{"formula": "dimerized Si(100) (2×1) with a single F chemisorbed on every dimer atom", "case": "recoil ejection of SiF from the surface, kick 25° from the outward normal at a random open azimuth to the group SiF as a whole, which has 3 Si-Si bonds to the surface and whose Si lies 1.51 Å below the highest atom, 1.18 nm² cell at 0 K", "xc": "RPBE on r²SCAN geometries", "remark": "the same calculation in r2SCAN missed its lab check on differences between elements' cohesive energies", "neutral SiF removal energy at frozen geometry [eV]": 5.46}
{"formula": "loss of one O atom from adsorbed MoOCl4 to the Mo(110) surface, leaving MoCl4* and O*, at a chlorine precoverage of 5.3 atoms per nm²", "case": "1.12 nm² cell", "xc": "RPBE//rev-vdW-DF2", "remark": "the layer rearranges into a higher form than its reference, and a lower one may exist; it may split as it lands; the saddle has no imaginary mode on a rigid slab; the barrier may be too low, as DFT didn't follow the whole path", "energy barrier for the surface reaction from the adsorbed initial state [eV]": 0.51, "reverse activation barrier from the separately adsorbed products [eV]": 1.18}
{"formula": "Al at the hcp Ru Σ7 (21-30)[0001] symmetric tilt GB", "case": "one solute atom per 0.61 nm²", "xc": "DFT-r2SCAN", "remark": "only its sign was checked against measurements; the host has moments that may be an artifact", "Rice-Wang change in work of separation per solute atom, solute at its most stable site on either fracture surface (negative if embrittling) [eV]": -0.65, "ΔW_sep (solute at its lowest-energy fracture-surface site) [J m-2]": -0.17}
{"formula": "cubic ordered Si0.5Ge0.5", "sg": "F-43m", "case": "Si PKA, bonded to 4 Ge, 144-atom cell at 0 K, kicked along [0.34 0.92 -1], 49° from pointing at a bonded neighbour, on a line that passes 1.0 Å from the Si atom 3.8 Å ahead, one trajectory after a recoil of 10.9 eV", "xc": "RPBE on r²SCAN geometries", "remark": "not checked against measurements", "excess potential energy ΔE_pot over the pristine lattice at the trajectory's highest-energy snapshot [eV]": 7.98}
{"formula": "reaction Ir(MeCp)(chd)* + O* → Ir(cyclo[CH2CHCHCHCHCH])(MeCp)* + OH* on Ir(211)", "case": "chd: 1,3-cyclohexadiene", "xc": "harmonic transition-state theory on RPBE//rev-vdW-DF2", "remark": "a much lower path may exist", "log10(kf/s⁻¹) at 200 °C, per site at unit coverages": -9.2, "log10(kf/s⁻¹) at 300 °C, per site at unit coverages": -5.4, "log10(kf/s⁻¹) at 400 °C, per site at unit coverages": -2.8}
{"formula": "SiH2* dissociation into SiH* + H* on ScSi(010) (Sc/Si termination, c < a < b setting)", "xc": "optB88-vdW//rev-vdW-DF2", "remark": "not checked against measurements; the program warned about an electronic state", "reaction energy for separately adsorbed reactants and products [eV]": -0.50}
{"formula": "2H-MoTe2 (P63/mmc) with P on 2.08% of the Te sites (5.4×10²⁰ cm⁻³)", "case": "bulk layered crystal, periodic array of neutral dopants, at the undoped r2SCAN+rVV10 lattice, no spin-orbit coupling", "xc": "TASK on r²SCAN+rVV10 geometries", "remark": "not checked against measurements; its carriers are neither clearly free nor bound", "change in CBM energy due to doping, with the host atom cores as reference [eV]": 0.035, "fraction of spectral weight preserved at the conduction band edge [%]": 96, "CBM weight on P [%]": 0.2, "CB edge exchange splitting (minority spin minus majority spin) [eV]": 0.020}
{"formula": "gallium zinc oxide (amorphous, 1 Ga per 1 Zn)", "case": "O atom (bonded to 4 Zn; 3.97 Å from the defect) at interstitial H (charge -1; as H on metal; nearest metals Ga at 1.6 Å, Zn at 2.4 Å, Ga at 3.0 Å, Ga at 3.2 Å and Zn at 3.3 Å)", "xc": "DFT-r2SCAN", "remark": "not checked against measurements; a learned potential made the glass; usually not the lowest form at this charge; without the cell's charged background, about 0.2 eV higher per unit of positive charge; with the core hole its sign may differ", "ΔEB(O 1s, initial state) with respect to the pristine-film O average [eV]": 0.16, "initial-state O 1s core-level binding energy shift relative to the same atom in the defect-free structure [eV]": 0.03}
{"formula": "amorphous mixed oxide of indium, gallium and zinc in the atomic proportions 1:1:2", "case": "Ga atom (bonded to 4 O; 2.97 Å from the defect) at interstitial H (charge -1; as a hydroxyl; nearest metals In at 2.5 Å, In at 2.6 Å, In at 2.8 Å, Zn at 2.8 Å and Ga at 3.0 Å)", "xc": "DFT-r2SCAN", "remark": "not checked against measurements; a learned potential made the glass; metals trap two of the electrons, and in HSE06 such forms are almost never as stable as charge +1; includes a lasting rearrangement of the glass; without the cell's charged background, about 0.2 eV higher per unit of positive charge; with the core hole its sign may differ", "ΔEB(Ga 1s, initial state) with respect to the pristine-film Ga average [eV]": -0.15, "initial-state Ga 1s core-level binding energy shift relative to the same atom in the defect-free structure [eV]": -0.07}
{"formula": "low-density amorphous structure of InGaZnO4 at 5.53 grams per cubic centimetre", "case": "In atom (neighbours O at 2.07, 2.11, 2.15, 2.15 and 2.29 Å; H at 2.01 Å; nearest metal Ga at 3.00 Å; 2.01 Å from the defect) at an O vacancy holding one H (charge 0; as H on metal; the missing O was bonded to 2 In, 1 Ga and 1 Zn; nearest metals Zn at 1.6 Å, In at 2.1 Å, In at 2.7 Å, Ga at 3.2 Å and Zn at 3.5 Å)", "xc": "DFT-r2SCAN", "remark": "not checked against measurements; a learned potential made the glass; this method's Ga and In couplings were 30 to 70% too small in two measured radicals; the isotropic part lacks core polarization; this form is never the stable one in HSE06", "isotropic hyperfine constant A_iso of ¹¹⁵In [MHz]": 303, "principal value of A(¹¹⁵In) with the smallest magnitude [MHz]": 281, "¹¹⁵In A-tensor principal value (middle by absolute value) [MHz]": 284, "A_max(¹¹⁵In) (hyperfine principal value of largest magnitude) [MHz]": 343}
{"formula": "cleavage of iodine from surface-bound SiI2OH, with SiIOH and I both staying adsorbed, on tetragonal MoSi2(112) terminated by silicon", "xc": "harmonic transition-state theory on rev-vdW-DF2", "remark": "this method missed its lab check on barriers", "log10 kf(200 °C) in s⁻¹": 10.8, "log10 kf(300 °C) in s⁻¹": 11.0, "log10 kf(400 °C) in s⁻¹": 11.2, "log10 of the site-normalized backward rate constant in s⁻¹ at unit coverages, 300 °C": 8.9}
{"formula": "low-cristobalite SiO2(101) (single-silanol coverage: 4.9 nm⁻²)", "case": "band of the bend of OH bonded to Si (the lower in wavenumber of 2 such; one mode per cell) at the reacting site before the step O-H* + Hf(OMe)4 → O-Hf(OMe)3* + MeOH, 1.6 nm² cell", "xc": "r²SCAN+rVV10", "relative contribution of the named vibration to the band [%]": 78}
{"formula": "HI adsorbed on TiN(111), with a full layer of NH in the places of the next N", "case": "coverage 1.08 per nm², reacted: split into I (unbound) and H (on N), 1 I-H bond opened", "xc": "rev-vdW-DF2", "remark": "not checked against measurements; an idealized termination; other products may be lower", "reactive adsorption energy relative to the gas-phase molecule (negative = exothermic) [eV]": -1.03}
{"formula": "hydroxylated anatase TiO2(001), with 4.7 terminal OH per nm²", "case": "reaction (O)2TiCl2* + H2O → (O)2TiCl(OH)* + HCl (co-reactant's ligand exchange; following O-H* + TiCl4 → O-TiCl3* + HCl and then O-H* + O-TiCl3* → (O)2TiCl2* + HCl; the grafted Ti is bonded to two O of the surface), 1.28 nm² cell", "xc": "transition-state theory on r²SCAN+rVV10", "remark": "this method missed its lab check on barriers; the products lie above the transition state", "log10 of the rate coefficient in s⁻¹ for crossing the barrier out of the adsorbed state at 300 °C": 7.8, "log10 of the rate coefficient in s⁻¹ for crossing the barrier out of the adsorbed state at 400 °C": 8.5}
{"formula": "vacancy-compensated Sc-doped Pca2₁ Hf0.5Zr0.5O2, Sc on 6.25% of cation sites and vacancies on 1.56% of O sites", "case": "(111) film at +3% biaxial strain, one quasi-random Hf15Zr15Sc2O63 cell, uniform polarization reversal with oxygen crossing the cation planes, through Pbcm", "xc": "r²SCAN+rVV10", "transition-state cell volume normalized per cation site [Å^3]": 34.15, "theoretical band gap Eg (at the transition state) [eV]": 3.86}
{"formula": "elementary step O3* + * → O2* + O* on Rh(211)", "xc": "optB88-vdW//rev-vdW-DF2", "remark": "the same calculation in rev-vdW-DF2 missed its lab check; it probably has a faster way to split; no saddle, as the path falls straight to the products", "peak energy of the proposed reaction pathway with respect to the adsorbed reactant [eV]": 0.03, "maximum energy along the proposed reaction path, relative to the gas-phase reactant [eV]": -3.09}
{"formula": "the reaction Ti(CH3CH(CH2)CH3)(N(CH3)2)2Cl* → Ti(CH3C(CH2)CH3)(N(CH3)2)2Cl* + H* on Al-terminated Al3Ti(110)", "xc": "r²SCAN+rVV10//rev-vdW-DF2", "remark": "this method puts whole depositions too far uphill", "reaction energy for separately adsorbed reactants and products [eV]": 0.37}
{"formula": "gas-phase dissociative electron attachment e⁻ + ZrCp(NH2) → Zr(NH2)⁻ + Cp", "xc": "CCSD(T)//ωB97X-D3(BJ)", "remark": "not checked against measurements", "thermochemical onset at 0 K [eV]": 4.05}
{"formula": "gas-phase reaction Y(SiH3)3 → Y(SiH3)2 + SiH3", "xc": "ωB97M(2)//PBE0-D3(BJ)", "remark": "not checked against measurements", "BDE at 298 K [kJ/mol]": 232.4}
{"formula": "an adlayer of SiH on Si-terminated IrSi(011) (axes b < a < c)", "case": "1.57 nm² cell", "xc": "rev-vdW-DF2", "remark": "at best metastable in rev-vdW-DF2; lies above a mixture of thinner and denser layers in rev-vdW-DF2", "electron work function at a surface coverage of 11.4 nm⁻² [eV]": 4.40, "Bader net charge per adsorbed species (mean) at 11.4/nm² [e]": 0.28}
{"formula": "dissociation of rearranged TaCl4(OCH2CF3)⁺ into TaCl3(OCH2CF3) and Cl⁺ in the gas phase", "xc": "ωB97M-V//ωB97X-D3(BJ)", "remark": "not checked against measurements", "0 K dissociation energy [eV]": 6.83}
{"formula": "bare h-La2O3(0001)", "case": "C atom (in C2H6N; bonded to 3 H and N) of the adsorbed product of the step SiMe3(NMe2) → SiMe3* + NMe2*, coverage 0.83 per nm²", "xc": "r²SCAN on r²SCAN+rVV10 geometries", "remark": "the product may have lower forms", "ground-state partial charge on C from Bader analysis [e]": 0.39}
{"formula": "dissociation of gaseous WCl into W and Cl atoms", "xc": "PBE0-D3(BJ)//ωB97X-D3(BJ)", "remark": "not checked against measurements; a ground state's spin is unsure", "bond dissociation energy (BDE) at 0 K [eV]": 4.18}
{"formula": "periclase (magnesium monoxide)", "case": "Cl_{O}, charge +1, no free-carrier scattering, 1e20 defects/cm³", "xc": "r²SCAN + T-matrix and Boltzmann transport", "remark": "this method missed its lab check on dopants that give free carriers", "lattice thermal conductivity κL at 300 K in the mass-only approximation for defect scattering [W/m-K]": 50.4}